Calculated properties

At the DFT (r2SCAN) level, a Ga atom (bonded to 4 O; 3.59 Å from the defect) at interstitial H (charge +1; as a hydroxyl; nearest metals Zn at 2.2 Å, Zn at 2.4 Å, Ga at 2.4 Å, Zn at 2.5 Å and Zn at 2.5 Å) in amorphous indium gallium zinc oxide with an atomic ratio of In:Ga:Zn = 1:3:2 (remark: not checked against measurements; a learned potential made the glass; without the cell's charged background, about 0.2 eV higher per unit of positive charge; with the core hole its sign may differ) shows an initial-state Ga 1s core-level shift (CLS) from the mean Ga binding energy in the defect-free film of 0.02 eV and an initial-state Ga 1s core-level binding energy shift relative to the same atom in the defect-free structure of 0.10 eV.

At the detailed balance with unit sticking on r²SCAN+rVV10//rev-vdW-DF2 level, Zn(C₂H₅)₂ adsorbed on the Mo(110) surface (remark: the same calculation in rev-vdW-DF2 missed its lab check on binding energies; some starts fell apart, so it may be short-lived) shows a log10 k_des (s⁻¹) at 200 °C of -4.5, a log10 k_des (s⁻¹) at 300 °C of -0.8 and a log10 k_des (s⁻¹) at 400 °C of 1.7.